DFT results

formula	symmetry	method	wavenumber of the highest-lying longitudinal polar phonon [cm-1]
MnCr₂Se₄	Fd3̄m, No. 227	r2SCAN and HSE06	288
La₂Ni₂O₅	C2/c, No. 15	PBEsol+U	701
Sc₂O₂Se	P6₃/mmc, No. 194	DFT (r2SCAN)	626
BaCaMn₂O₅	P4/mmm, No. 123	r2SCAN+U and HSE06	743
SrCuAlSe3	P21/m	DFT (r2SCAN)	348
SrNbSbO6	P-31c	DFT (r2SCAN)	713
Ca2InRuO6	P21/c	r2SCAN and HSE06	737
BaAgAuSnSe4	C2	r2SCAN and r2SCAN+rVV10	248
niobium tetrafluoride (NbF₄)	I4/mmm, No. 139	r2SCAN+rVV10 and HSE06	767
Sr3Ga2As4	C2/c	r2SCAN and r2SCAN+rVV10	256
Ca3MoN4	Pmn21	DFT (r2SCAN)	861
Rb2CoS2	Ibam	r2SCAN+rVV10 and HSE06	331
Ca₂Bi₁₀O₁₇	P1, No. 1	r2SCAN and r2SCAN+rVV10	682
FeTa₂F₁₂	P1̄, No. 2	r2SCAN+U+rVV10 and HSE06	741
Ge₂ON₂	Cmc2₁, No. 36	DFT (r2SCAN)	961
BaBi₂F₁₂	P1, No. 1	r2SCAN and r2SCAN+rVV10	613
Sr₂HfS₄	Pbam, No. 55	r2SCAN and r2SCAN+rVV10	344
Ag4P2S7	C2/c	DFT (r2SCAN)	591
Sr₄CrTaO₈	Cmmm, No. 65	r2SCAN+U and HSE06	769
MgRh₂Se₄	Fd3̄m, No. 227	DFT (r2SCAN)	286
Ba₄FeTaO₈	Cmmm, No. 65	r2SCAN+U and HSE06	637
La₃Re₂O₁₀	C2/m, No. 12	r2SCAN and HSE06	777
Y₅AgS₈	I4̄, No. 82	DFT (r2SCAN)	332
SrMoSiO₅	C2/c, No. 15	r2SCAN+U and PBEsol+U	975
Ba₂SrHf₂O₇	I4/mmm, No. 139	DFT (r2SCAN)	771
BiOSe	I4/mmm	DFT (r2SCAN)	476
CuSn(PO₄)₂	P2₁/m, No. 11	r2SCAN and HSE06	1253
MgMnF4	P21/c	r2SCAN+U and HSE06	586
hexagonal NiSe	P63/mmc	PBEsol+U	233
LaYTeO₆	P3̄1c, No. 163	DFT (r2SCAN)	709
Ca4PdO6	R-3c	DFT (r2SCAN)	637
Cs2AgBiCl6 double perovskite	Fm-3m	r2SCAN and r2SCAN+rVV10	262